formula & symmetry & theory & result \\
\hline
Fe-langasite NbFe3Ba3Si2O14 & - & r2SCAN+U shifted to the HSE06 gap & static index of refraction (electronic only) 1.89; electronic dielectric constant 3.58; optical constant n at 589 nm 1.94; birefringence in the long-wavelength limit 0.060; refractive-index anisotropy at 589 nm 0.070; Abbe value 26 \\
NbAg3Te2S2 & Cmm2, #35 & r2SCAN+rVV10 shifted to the HSE06 gap & static index of refraction (electronic only) 2.64; electronic dielectric constant 6.95; optical constant n at 589 nm 3.07; birefringence in the long-wavelength limit 0.158; refractive-index anisotropy at 589 nm 0.424; direct absorption onset at α = 1 μm⁻¹ 2.20 eV \\